Computed values

Al3PAs2 in C222, neutral Li interstitial, 24-atom cell by DFT-PBE → largest displacement magnitude among host-lattice atoms 0.066 Å
tetragonal WO3 in #130, neutral copper interstitial, 32-atom cell by DFT-PBEsol → largest displacement magnitude among host-lattice atoms 0.330 Å
Ti3TaAl8 in #8, neutral nitrogen interstitial, 24-atom cell by DFT-PBEsol → largest displacement magnitude among host-lattice atoms 0.071 Å
Hf2SSeTe2 in #8, neutral tellurium interstitial, 36-atom cell by PBE+D3(BJ) → largest displacement magnitude among host-lattice atoms 1.351 Å
In3GaSe4 in #156, neutral hydrogen interstitial, 32-atom cell by PBE+D3(BJ) → largest displacement magnitude among host-lattice atoms 0.330 Å
α′-Ag3In in Pm-3m, neutral C interstitial, 32-atom cell by DFT-PBEsol → largest displacement magnitude among host-lattice atoms 0.164 Å
Ge2BiSbTe5 in #8, neutral fluorine interstitial, 36-atom cell by DFT-PBEsol → largest displacement magnitude among host-lattice atoms 0.358 Å
Sn5GeSi4 in #8, neutral germanium interstitial, 30-atom cell by DFT-PBEsol → largest displacement magnitude among host-lattice atoms 2.904 Å